Simulation summary

formula & case & theory & length of the new Cl-Sc bond in the product [Å] \\
\hline
ScF$_{3}$(100) slab at its fivefold-coordinated site & ligand transfer F* + GeCl4 → Cl* + GeFCl3, which hands Cl to a top Sc atom (originally bonded to 5 F), 1.62 nm² cell & r2SCAN+rVV10 & 2.66 \\